gaseous InH3(NH3), name: amminetrihydridoindium / ωB97M-V//ωB97X-D3(BJ) / contribution of indium 5p atomic orbitals to the molecular orbital holding the excess electron in the dissociated anion: 74 % / contribution of indium 5s atomic orbitals to the molecular orbital holding the excess electron in the dissociated anion: 13 % / contribution of hydrogen 1s atomic orbitals to the molecular orbital holding the excess electron in the dissociated anion: 10 % / RMS orbital radius r_rms of the additional electron in the fragmented negative ion: 2.2 angstrom